Relaxed structures from a DFT study of interstitial H at the threading screw (c-type) dislocation in ZnO (P63mc)

They can include metastable forms and reference structures, such as a clean host or a free molecule. Learned potentials proposed many of the starting structures, and made any amorphous part.

The defect in the perfect supercell (HO336Zn336), relaxed in r2SCAN:
673
Lattice="17.7938 -19.6126 0 21.0291 19.6126 0 0 0 10.4225" pbc="T T T"
Zn 17.794 -12.122 0.001
Zn 3.251 1.859 0.001
Zn 35.571 1.858 0.001
Zn 17.793 -17.872 0.121
Zn 16.064 -14.879 0.124
Zn 19.522 -14.879 0.122
O 22.656 -14.939 1.973
O 11.321 -12.14 1.973
O 14.551 -12.135 1.974
O 17.794 -12.13 1.978
O 21.037 -12.135 1.973
O 24.267 -12.139 1.972
O 9.703 -9.339 1.965
O 12.936 -9.335 1.968
O 16.174 -9.336 1.973
O 19.414 -9.335 1.973
O 22.651 -9.335 1.967
O 25.884 -9.338 1.964
O 8.087 -6.538 1.963
O 11.321 -6.535 1.963
O 14.557 -6.535 1.964
O 17.794 -6.535 1.965
O 21.031 -6.534 1.964
O 24.267 -6.535 1.962
O 27.501 -6.537 1.961
O 30.735 -6.539 1.961
O 6.471 -3.738 1.965
O 9.705 -3.735 1.963
O 12.941 -3.734 1.962
O 16.176 -3.734 1.961
O 19.412 -3.734 1.961
O 22.648 -3.734 1.961
O 25.883 -3.734 1.961
O 29.117 -3.736 1.962
O 32.351 -3.739 1.964
O 1.618 -0.944 1.973
O 4.854 -0.938 1.973
O 8.089 -0.934 1.965
O 11.324 -0.933 1.962
O 14.559 -0.933 1.96
O 17.794 -0.932 1.959
O 21.029 -0.932 1.959
O 24.264 -0.933 1.96
O 27.499 -0.934 1.962
O 30.733 -0.935 1.965
O 33.968 -0.938 1.973
O 37.204 -0.944 1.973
O 3.244 1.863 1.977
O 6.474 1.869 1.973
O 9.709 1.869 1.964
O 12.943 1.869 1.961
O 16.177 1.869 1.959
O 19.412 1.869 1.959
O 22.646 1.869 1.959
O 25.88 1.868 1.961
O 29.114 1.868 1.964
O 32.348 1.868 1.973
O 35.578 1.862 1.978
O 8.094 4.672 1.967
O 11.327 4.671 1.962
O 14.561 4.67 1.96
O 17.794 4.67 1.959
O 21.028 4.67 1.959
O 24.262 4.67 1.96
O 27.495 4.67 1.962
O 30.728 4.671 1.968
O 33.961 4.673 1.974
O 9.708 7.473 1.964
O 12.942 7.471 1.961
O 16.177 7.471 1.959
O 19.411 7.471 1.959
O 22.646 7.471 1.96
O 25.88 7.471 1.961
O 29.114 7.472 1.964
O 11.325 10.273 1.961
O 14.559 10.271 1.96
O 17.794 10.271 1.961
O 21.028 10.271 1.961
O 24.263 10.271 1.961
O 27.498 10.272 1.962
O 16.175 13.071 1.962
O 19.411 13.072 1.964
O 22.646 13.072 1.964
O 25.882 13.071 1.963
O 17.792 15.87 1.967
O 21.029 15.873 1.972
O 24.265 15.87 1.968
O 17.794 -17.744 2.078
O 16.176 -14.943 2.08
O 19.411 -14.943 2.078
Zn 14.514 -15.896 2.615
Zn 21.073 -15.896 2.614
Zn 12.931 -13.07 2.606
Zn 22.657 -13.069 2.606
Zn 16.171 -13.027 2.615
Zn 19.417 -13.027 2.614
Zn 11.318 -10.268 2.595
Zn 14.551 -10.258 2.6
Zn 17.794 -10.251 2.606
Zn 21.037 -10.258 2.6
Zn 24.27 -10.267 2.595
Zn 27.503 -10.272 2.591
Zn 9.704 -7.47 2.591
Zn 12.938 -7.463 2.593
Zn 16.175 -7.46 2.595
Zn 19.414 -7.46 2.594
Zn 22.65 -7.462 2.592
Zn 25.884 -7.469 2.59
Zn 29.117 -7.472 2.589
Zn 4.857 -4.677 2.593
Zn 8.091 -4.672 2.591
Zn 11.324 -4.667 2.59
Zn 14.559 -4.664 2.59
Zn 17.794 -4.663 2.59
Zn 21.03 -4.664 2.589
Zn 24.265 -4.665 2.589
Zn 27.498 -4.67 2.589
Zn 30.731 -4.673 2.59
Zn 3.244 -1.883 2.6
Zn 6.478 -1.874 2.595
Zn 9.71 -1.869 2.591
Zn 12.943 -1.866 2.589
Zn 16.177 -1.864 2.588
Zn 19.412 -1.864 2.587
Zn 22.646 -1.865 2.587
Zn 25.88 -1.867 2.588
Zn 29.112 -1.87 2.59
Zn 32.344 -1.875 2.594
Zn 35.578 -1.883 2.6
Zn 1.656 0.905 2.613
Zn 4.872 0.923 2.606
Zn 8.098 0.931 2.594
Zn 11.329 0.934 2.59
Zn 14.561 0.935 2.588
Zn 17.795 0.936 2.587
Zn 21.028 0.935 2.587
Zn 24.262 0.935 2.587
Zn 27.494 0.933 2.59
Zn 30.724 0.93 2.595
Zn 33.95 0.922 2.606
Zn 37.167 0.905 2.614
Zn 6.488 3.735 2.6
Zn 9.715 3.735 2.592
Zn 12.946 3.736 2.588
Zn 16.178 3.736 2.587
Zn 19.411 3.736 2.586
Zn 22.644 3.736 2.587
Zn 25.877 3.735 2.588
Zn 29.107 3.735 2.592
Zn 32.335 3.734 2.6
Zn 8.096 6.54 2.595
Zn 11.328 6.538 2.59
Zn 14.561 6.537 2.588
Zn 17.794 6.537 2.587
Zn 21.028 6.537 2.587
Zn 24.262 6.537 2.588
Zn 27.495 6.538 2.59
Zn 30.727 6.539 2.595
Zn 12.942 9.338 2.588
Zn 16.176 9.337 2.588
Zn 19.411 9.337 2.588
Zn 22.645 9.337 2.588
Zn 25.88 9.338 2.589
Zn 29.114 9.34 2.591
Zn 14.557 12.137 2.589
Zn 17.792 12.136 2.59
Zn 21.028 12.136 2.59
Zn 24.264 12.137 2.59
Zn 27.5 12.138 2.59
Zn 16.171 14.935 2.592
Zn 19.409 14.934 2.595
Zn 22.648 14.934 2.595
Zn 21.029 17.733 2.606
Zn 17.794 -15.877 2.703
O 14.515 -15.896 4.589
O 21.073 -15.896 4.588
O 12.942 -13.076 4.586
O 22.646 -13.075 4.585
O 16.171 -13.028 4.589
O 19.417 -13.027 4.589
O 11.323 -10.272 4.574
O 14.554 -10.259 4.578
O 17.794 -10.26 4.583
O 21.034 -10.258 4.578
O 24.265 -10.271 4.573
O 27.5 -10.273 4.569
O 9.707 -7.472 4.569
O 12.94 -7.464 4.57
O 16.176 -7.463 4.572
O 19.412 -7.463 4.572
O 22.648 -7.464 4.57
O 25.881 -7.471 4.568
O 29.116 -7.473 4.567
O 4.858 -4.676 4.57
O 8.091 -4.672 4.569
O 11.325 -4.667 4.568
O 14.559 -4.665 4.568
O 17.794 -4.664 4.568
O 21.029 -4.665 4.567
O 24.264 -4.666 4.566
O 27.497 -4.67 4.567
O 30.731 -4.673 4.568
O 3.246 -1.88 4.578
O 6.477 -1.872 4.572
O 9.71 -1.868 4.569
O 12.943 -1.866 4.566
O 16.177 -1.865 4.566
O 19.412 -1.865 4.565
O 22.646 -1.865 4.565
O 25.88 -1.867 4.566
O 29.113 -1.87 4.568
O 32.345 -1.873 4.572
O 35.577 -1.88 4.578
O 1.656 0.905 4.588
O 4.864 0.927 4.583
O 8.096 0.931 4.572
O 11.328 0.934 4.568
O 14.561 0.935 4.565
O 17.794 0.936 4.564
O 21.028 0.936 4.564
O 24.262 0.935 4.565
O 27.495 0.933 4.567
O 30.727 0.93 4.572
O 33.958 0.927 4.583
O 37.166 0.905 4.588
O 6.486 3.733 4.578
O 9.713 3.734 4.57
O 12.945 3.736 4.566
O 16.178 3.736 4.565
O 19.411 3.736 4.564
O 22.645 3.736 4.565
O 25.878 3.736 4.566
O 29.109 3.734 4.57
O 32.337 3.732 4.578
O 8.09 6.538 4.573
O 11.324 6.538 4.568
O 14.559 6.538 4.566
O 17.794 6.538 4.565
O 21.028 6.538 4.565
O 24.263 6.538 4.566
O 27.498 6.537 4.568
O 30.733 6.537 4.574
O 12.94 9.338 4.566
O 16.176 9.339 4.566
O 19.411 9.339 4.566
O 22.646 9.339 4.566
O 25.881 9.339 4.567
O 29.117 9.338 4.569
O 14.556 12.138 4.567
O 17.793 12.139 4.568
O 21.029 12.14 4.568
O 24.264 12.139 4.569
O 27.502 12.138 4.568
O 16.17 14.937 4.57
O 19.41 14.94 4.573
O 22.647 14.941 4.573
O 21.029 17.745 4.586
O 17.794 -15.877 4.747
Zn 17.794 -17.879 5.132
Zn 16.061 -14.877 5.133
Zn 19.527 -14.876 5.132
Zn 22.688 -14.937 5.223
Zn 11.313 -12.136 5.203
Zn 14.533 -12.108 5.224
Zn 17.794 -12.109 5.234
Zn 21.055 -12.108 5.223
Zn 24.275 -12.135 5.202
Zn 9.701 -9.337 5.198
Zn 12.931 -9.325 5.202
Zn 16.172 -9.322 5.205
Zn 19.416 -9.322 5.205
Zn 22.658 -9.324 5.202
Zn 25.887 -9.336 5.197
Zn 8.088 -6.539 5.196
Zn 11.32 -6.532 5.197
Zn 14.556 -6.529 5.198
Zn 17.794 -6.527 5.199
Zn 21.032 -6.528 5.198
Zn 24.269 -6.531 5.196
Zn 27.5 -6.537 5.195
Zn 30.733 -6.541 5.195
Zn 6.475 -3.742 5.199
Zn 9.708 -3.736 5.196
Zn 12.942 -3.732 5.195
Zn 16.177 -3.73 5.195
Zn 19.412 -3.73 5.194
Zn 22.648 -3.731 5.194
Zn 25.882 -3.733 5.194
Zn 29.114 -3.738 5.195
Zn 32.346 -3.743 5.198
Zn 1.633 -0.973 5.223
Zn 37.189 -0.973 5.223
Zn 4.865 -0.946 5.205
Zn 8.096 -0.937 5.199
Zn 11.328 -0.933 5.195
Zn 14.561 -0.931 5.194
Zn 17.795 -0.931 5.193
Zn 21.029 -0.931 5.193
Zn 24.263 -0.932 5.193
Zn 27.495 -0.934 5.195
Zn 30.726 -0.939 5.199
Zn 33.957 -0.947 5.205
Zn 3.263 1.852 5.233
Zn 6.487 1.864 5.205
Zn 9.715 1.867 5.198
Zn 12.946 1.869 5.194
Zn 16.178 1.869 5.192
Zn 19.412 1.87 5.192
Zn 22.645 1.869 5.192
Zn 25.877 1.868 5.194
Zn 29.108 1.867 5.198
Zn 32.335 1.863 5.205
Zn 35.56 1.852 5.234
Zn 8.107 4.672 5.202
Zn 11.332 4.671 5.196
Zn 14.563 4.67 5.193
Zn 17.795 4.67 5.192
Zn 21.028 4.67 5.192
Zn 24.26 4.67 5.193
Zn 27.491 4.67 5.196
Zn 30.716 4.671 5.202
Zn 33.928 4.675 5.224
Zn 9.712 7.474 5.197
Zn 12.944 7.471 5.194
Zn 16.177 7.471 5.193
Zn 19.411 7.47 5.193
Zn 22.645 7.47 5.193
Zn 25.878 7.471 5.195
Zn 29.111 7.472 5.198
Zn 11.325 10.273 5.195
Zn 14.558 10.27 5.194
Zn 17.793 10.27 5.194
Zn 21.028 10.27 5.194
Zn 24.263 10.27 5.195
Zn 27.498 10.271 5.196
Zn 16.173 13.067 5.196
Zn 19.41 13.068 5.197
Zn 22.646 13.068 5.197
Zn 25.884 13.067 5.197
Zn 17.786 15.859 5.202
Zn 21.029 15.864 5.202
Zn 24.271 15.86 5.202
Zn 17.795 -15.878 7.01
O 17.794 -17.782 7.159
O 16.146 -14.926 7.161
O 19.443 -14.925 7.159
O 22.649 -14.943 7.199
O 11.321 -12.14 7.181
O 14.558 -12.139 7.2
O 17.794 -12.145 7.21
O 21.03 -12.139 7.199
O 24.267 -12.14 7.181
O 9.704 -9.339 7.176
O 12.938 -9.337 7.18
O 16.176 -9.337 7.183
O 19.412 -9.337 7.183
O 22.65 -9.336 7.18
O 25.884 -9.338 7.175
O 8.087 -6.538 7.174
O 11.321 -6.536 7.175
O 14.558 -6.536 7.176
O 17.794 -6.535 7.177
O 21.03 -6.535 7.176
O 24.266 -6.535 7.174
O 27.5 -6.537 7.173
O 30.735 -6.539 7.173
O 6.47 -3.737 7.177
O 9.705 -3.735 7.174
O 12.941 -3.734 7.173
O 16.176 -3.734 7.173
O 19.412 -3.734 7.172
O 22.647 -3.734 7.172
O 25.883 -3.734 7.172
O 29.117 -3.736 7.173
O 32.352 -3.738 7.176
O 1.619 -0.936 7.199
O 4.854 -0.935 7.183
O 8.089 -0.934 7.177
O 11.324 -0.933 7.173
O 14.559 -0.933 7.172
O 17.794 -0.933 7.171
O 21.029 -0.933 7.171
O 24.264 -0.933 7.171
O 27.499 -0.933 7.173
O 30.733 -0.935 7.177
O 33.969 -0.936 7.183
O 37.203 -0.936 7.199
O 3.231 1.87 7.209
O 6.472 1.868 7.183
O 9.707 1.868 7.176
O 12.942 1.869 7.172
O 16.177 1.869 7.171
O 19.412 1.869 7.17
O 22.646 1.869 7.17
O 25.88 1.868 7.172
O 29.115 1.868 7.176
O 32.35 1.867 7.183
O 35.591 1.87 7.209
O 8.092 4.671 7.18
O 11.326 4.671 7.174
O 14.56 4.67 7.171
O 17.794 4.67 7.17
O 21.028 4.67 7.17
O 24.262 4.67 7.171
O 27.496 4.67 7.174
O 30.731 4.67 7.18
O 33.968 4.669 7.2
O 9.708 7.472 7.175
O 12.942 7.471 7.172
O 16.177 7.471 7.171
O 19.411 7.471 7.171
O 22.646 7.471 7.171
O 25.88 7.471 7.173
O 29.115 7.471 7.176
O 11.324 10.273 7.173
O 14.559 10.272 7.172
O 17.794 10.272 7.172
O 21.029 10.272 7.172
O 24.263 10.272 7.173
O 27.498 10.272 7.174
O 16.176 13.072 7.174
O 19.411 13.072 7.175
O 22.646 13.073 7.175
O 25.881 13.072 7.175
O 17.793 15.872 7.18
O 21.029 15.874 7.181
O 24.265 15.872 7.18
Zn 14.544 -15.879 7.834
Zn 21.044 -15.879 7.833
Zn 12.93 -13.069 7.817
Zn 16.171 -13.062 7.834
Zn 19.417 -13.061 7.833
Zn 22.658 -13.068 7.816
Zn 11.318 -10.269 7.807
Zn 14.554 -10.259 7.812
Zn 17.794 -10.257 7.814
Zn 21.034 -10.258 7.811
Zn 24.27 -10.268 7.806
Zn 27.503 -10.272 7.802
Zn 9.704 -7.47 7.803
Zn 12.938 -7.464 7.804
Zn 16.176 -7.462 7.806
Zn 19.413 -7.462 7.805
Zn 22.65 -7.463 7.804
Zn 25.884 -7.469 7.802
Zn 29.117 -7.472 7.8
Zn 4.857 -4.677 7.804
Zn 8.09 -4.672 7.802
Zn 11.324 -4.667 7.801
Zn 14.559 -4.665 7.801
Zn 17.794 -4.664 7.801
Zn 21.03 -4.664 7.801
Zn 24.265 -4.666 7.8
Zn 27.498 -4.67 7.8
Zn 30.732 -4.673 7.801
Zn 3.245 -1.88 7.812
Zn 6.477 -1.873 7.806
Zn 9.71 -1.869 7.802
Zn 12.943 -1.866 7.8
Zn 16.177 -1.865 7.799
Zn 19.412 -1.864 7.799
Zn 22.646 -1.865 7.799
Zn 25.88 -1.867 7.8
Zn 29.112 -1.87 7.802
Zn 32.345 -1.874 7.806
Zn 35.577 -1.881 7.811
Zn 1.627 0.922 7.833
Zn 4.866 0.926 7.814
Zn 8.096 0.931 7.806
Zn 11.328 0.934 7.801
Zn 14.561 0.935 7.799
Zn 17.795 0.936 7.798
Zn 21.028 0.935 7.798
Zn 24.262 0.935 7.799
Zn 27.494 0.933 7.801
Zn 30.726 0.93 7.806
Zn 33.956 0.926 7.814
Zn 37.196 0.921 7.833
Zn 6.486 3.733 7.811
Zn 9.714 3.735 7.804
Zn 12.945 3.736 7.8
Zn 16.178 3.736 7.798
Zn 19.411 3.736 7.798
Zn 22.645 3.736 7.798
Zn 25.877 3.736 7.8
Zn 29.108 3.735 7.804
Zn 32.337 3.732 7.812
Zn 8.095 6.54 7.806
Zn 11.327 6.538 7.801
Zn 14.56 6.537 7.799
Zn 17.794 6.537 7.798
Zn 21.028 6.537 7.798
Zn 24.262 6.537 7.799
Zn 27.495 6.538 7.802
Zn 30.728 6.539 7.807
Zn 12.942 9.338 7.8
Zn 16.176 9.337 7.799
Zn 19.411 9.337 7.799
Zn 22.645 9.337 7.8
Zn 25.88 9.338 7.801
Zn 29.114 9.34 7.803
Zn 14.557 12.137 7.8
Zn 17.793 12.136 7.801
Zn 21.028 12.136 7.802
Zn 24.264 12.137 7.802
Zn 27.5 12.138 7.802
Zn 16.171 14.935 7.804
Zn 19.41 14.935 7.806
Zn 22.647 14.935 7.807
Zn 21.029 17.731 7.816
H 17.788 -15.873 9.1
O 14.563 -15.873 9.815
O 21.024 -15.873 9.814
O 12.94 -13.075 9.795
O 16.175 -13.081 9.815
O 19.413 -13.081 9.814
O 22.647 -13.074 9.794
O 11.324 -10.273 9.785
O 14.559 -10.264 9.789
O 17.794 -10.269 9.792
O 21.028 -10.264 9.789
O 24.264 -10.273 9.784
O 27.499 -10.274 9.78
O 9.707 -7.472 9.78
O 12.941 -7.467 9.782
O 16.177 -7.467 9.784
O 19.411 -7.466 9.783
O 22.647 -7.467 9.781
O 25.881 -7.471 9.779
O 29.116 -7.472 9.778
O 4.856 -4.673 9.782
O 8.091 -4.671 9.78
O 11.325 -4.668 9.779
O 14.56 -4.666 9.779
O 17.794 -4.665 9.779
O 21.029 -4.666 9.778
O 24.264 -4.667 9.778
O 27.498 -4.67 9.778
O 30.732 -4.671 9.779
O 3.243 -1.872 9.789
O 6.475 -1.87 9.784
O 9.709 -1.868 9.78
O 12.943 -1.867 9.778
O 16.177 -1.865 9.777
O 19.412 -1.865 9.777
O 22.646 -1.866 9.777
O 25.88 -1.867 9.777
O 29.113 -1.87 9.779
O 32.348 -1.87 9.784
O 35.579 -1.872 9.789
O 1.612 0.935 9.814
O 4.856 0.932 9.792
O 8.092 0.932 9.784
O 11.326 0.934 9.779
O 14.56 0.935 9.777
O 17.794 0.935 9.776
O 21.029 0.935 9.776
O 24.262 0.935 9.777
O 27.496 0.933 9.779
O 30.73 0.931 9.784
O 33.966 0.932 9.792
O 37.211 0.935 9.814
O 6.478 3.731 9.789
O 9.71 3.735 9.781
O 12.943 3.736 9.778
O 16.177 3.736 9.776
O 19.411 3.736 9.776
O 22.645 3.736 9.776
O 25.879 3.736 9.778
O 29.113 3.734 9.782
O 32.344 3.73 9.789
O 8.088 6.537 9.784
O 11.324 6.537 9.779
O 14.559 6.538 9.777
O 17.794 6.538 9.776
O 21.029 6.538 9.776
O 24.263 6.538 9.777
O 27.498 6.537 9.78
O 30.735 6.537 9.785
O 12.94 9.338 9.778
O 16.176 9.339 9.777
O 19.411 9.339 9.777
O 22.646 9.339 9.778
O 25.882 9.339 9.778
O 29.118 9.338 9.781
O 14.556 12.139 9.778
O 17.793 12.14 9.779
O 21.029 12.141 9.78
O 24.264 12.14 9.78
O 27.501 12.139 9.78
O 16.172 14.939 9.781
O 19.411 14.942 9.784
O 22.647 14.942 9.785
O 21.029 17.744 9.794
O 17.793 -15.876 10.065
Zn 22.676 -14.939 10.418
Zn 11.314 -12.136 10.417
Zn 14.541 -12.118 10.419
Zn 21.047 -12.118 10.418
Zn 24.274 -12.135 10.417
Zn 9.702 -9.337 10.409
Zn 12.934 -9.329 10.413
Zn 16.175 -9.326 10.418
Zn 19.413 -9.325 10.418
Zn 22.654 -9.328 10.412
Zn 25.886 -9.336 10.408
Zn 8.088 -6.539 10.407
Zn 11.321 -6.534 10.408
Zn 14.557 -6.53 10.409
Zn 17.794 -6.528 10.41
Zn 21.031 -6.53 10.408
Zn 24.267 -6.532 10.407
Zn 27.5 -6.537 10.406
Zn 30.733 -6.54 10.406
Zn 6.474 -3.74 10.409
Zn 9.708 -3.736 10.407
Zn 12.942 -3.733 10.406
Zn 16.177 -3.731 10.406
Zn 19.412 -3.73 10.406
Zn 22.647 -3.732 10.405
Zn 25.881 -3.734 10.405
Zn 29.114 -3.738 10.406
Zn 32.347 -3.741 10.409
Zn 1.628 -0.961 10.418
Zn 37.194 -0.962 10.418
Zn 4.864 -0.941 10.418
Zn 8.095 -0.937 10.41
Zn 11.327 -0.933 10.406
Zn 14.56 -0.932 10.405
Zn 17.795 -0.931 10.404
Zn 21.029 -0.931 10.404
Zn 24.263 -0.932 10.404
Zn 27.495 -0.934 10.406
Zn 30.727 -0.938 10.41
Zn 33.959 -0.942 10.418
Zn 6.482 1.863 10.418
Zn 9.713 1.867 10.409
Zn 12.945 1.869 10.405
Zn 16.178 1.869 10.404
Zn 19.412 1.869 10.403
Zn 22.645 1.869 10.404
Zn 25.878 1.868 10.405
Zn 29.11 1.866 10.409
Zn 32.34 1.862 10.418
Zn 8.101 4.671 10.412
Zn 11.33 4.67 10.407
Zn 14.562 4.67 10.404
Zn 17.795 4.67 10.403
Zn 21.028 4.67 10.403
Zn 24.261 4.67 10.404
Zn 27.493 4.67 10.407
Zn 30.722 4.67 10.413
Zn 33.941 4.673 10.419
Zn 9.71 7.473 10.408
Zn 12.943 7.471 10.405
Zn 16.177 7.471 10.404
Zn 19.411 7.471 10.404
Zn 22.645 7.471 10.404
Zn 25.879 7.471 10.406
Zn 29.112 7.472 10.409
Zn 11.325 10.273 10.406
Zn 14.558 10.271 10.405
Zn 17.793 10.27 10.405
Zn 21.028 10.27 10.405
Zn 24.263 10.271 10.406
Zn 27.498 10.271 10.407
Zn 16.174 13.069 10.407
Zn 19.41 13.069 10.408
Zn 22.647 13.069 10.408
Zn 25.883 13.069 10.408
Zn 17.788 15.864 10.412
Zn 21.029 15.866 10.416
Zn 24.269 15.865 10.413
